Calculated properties

HSE06-D3(BJ)//r2SCAN+rVV10 gives the reaction Zr-O-H* + Ti(OMe)4 → Zr-O-Ti(OMe)3* + MeOH (next cycle's ligand exchange; following O-H* + ZrCl4 → O-ZrCl3* + HCl and then O-ZrCl3* + H2O → O-ZrCl2(OH)* + HCl and then O-ZrCl2(OH)* + H2O → O-ZrCl(OH)2* + HCl and then O-ZrCl(OH)2* + H2O → O-Zr(OH)3* + HCl; the grafted Zr is bonded to one O and one OH of the surface) on SiO2(101) (α-cristobalite, 4.9 single silanols/nm²) (cell area 1.63 nm²) (remark: r2SCAN+rVV10 missed its lab check on barriers) an activation barrier (from the adsorbed state) of 0.84 eV, a transition-state energy (relative to the separated reactants) of -1.13 eV, a reverse barrier (from the adsorbed products) of 0.84 eV and an overall barrier (largest rise from any state to a later one, desorption included) of 1.14 eV.